Computed values

We ran r2SCAN+SOC on Zn on the Ag site (Zn_Ag) in AgPdY2 [Fm-3m] (sublattice concentration 1/8) (remark: doubtful: it includes the strain energy of another functional's geometry) and found that its energy of substitution is -0.13 eV.
We ran DFT-PBEsol on Mo on the Cu site (Mo_Cu) in anti-ReO3 copper nitride (sublattice concentration 1/24) and found that its energy of substitution is 2.07 eV.